DFT results

crystal  space group  theory  result
Y<sub>2</sub>Mg<sub>3</sub>In  Fmmm, No. 69  r2SCAN meta-GGA  elastic constant (C11) 74.1 GPa; elastic constant (C12) 27.9 GPa; elastic constant (C13) 28.6 GPa; elastic constant (C22) 104 GPa; elastic constant (C23) 22.5 GPa; elastic constant (C33) 106 GPa
BaPt<sub>3</sub>GaSi  Cmcm, No. 63  r2SCAN meta-GGA  electrons per atom (filled shells, Ba 5p) 6.0; band centre from the Fermi level (filled shells, Ba 5p) -13.61 eV; electrons per atom (filled shells, Pt 5d) 9.1; band centre from the Fermi level (filled shells, Pt 5d) -3.67 eV; electrons per atom (filled shells, Ga 4s) 1.4; band centre from the Fermi level (filled shells, Ga 4s) -6.92 eV
KPI<sub>4</sub>  C2, No. 5  HSE06 hybrid DFT  calculated least direct gap 2.52 eV; calculated band gap with spin-orbit coupling 2.36 eV; calculated least direct gap with spin-orbit coupling 2.36 eV
LiCeCl5  C2/c  r²SCAN+rVV10  nearest neighbours (Li–Cl) 2.36 Å; nearest neighbours (Ce–Cl) 2.59 Å
Co2NiPtN  P4/mmm  r2SCAN meta-GGA  permittivity at 633 nm (ε1) -2.0; permittivity at 633 nm (ε2) 25
ZnMn<sub>3</sub>F<sub>8</sub>  C222, No. 21  r²SCAN+U  elastic constant (C44) 8.8 GPa; elastic constant (C55) 22.7 GPa; elastic constant (C66) 20.4 GPa
CaCuBi  P6<sub>3</sub>/mmc, No. 194  r²SCAN+rVV10  shear modulus 34.1 GPa; Young's modulus 84.2 GPa; Poisson ratio 0.23; density 7.10 g/cm³; hydrostatic bulk modulus 47.8 GPa; universal anisotropy index 0.56
Ca<sub>3</sub>SnSe<sub>4</sub>  P4/mmm, No. 123  r²SCAN+rVV10  bulk modulus 54 GPa
Ca<sub>2</sub>TiRh<sub>4</sub>As<sub>3</sub>  P-4m2, No. 115  r2SCAN meta-GGA  electrons per atom (filled shells, As 4p) 3.8; band centre from the Fermi level (filled shells, As 4p) -4.36 eV
Rb<sub>3</sub>TlF<sub>7</sub>  Cm, No. 8  r2SCAN meta-GGA  volume 20 Å³ per atom
Cs<sub>3</sub>Ag<sub>2</sub>PuCl<sub>8</sub>  C2/m, No. 12  r²SCAN+rVV10  energy of formation -1.9 eV per atom
Y<sub>3</sub>BiSe<sub>2</sub>  P-3m1, No. 164  r²SCAN+rVV10  field gradient Vzz (Bi) 4.23 ×10²¹ V/m²; field gradient's asymmetry (Bi) 0.00; quadrupole coupling size (Bi) 43.2 MHz; highest NQR line (Bi) 7.20 MHz; field gradient Vzz (Se) -2.65 ×10²¹ V/m²; field gradient's asymmetry (Se) 0.00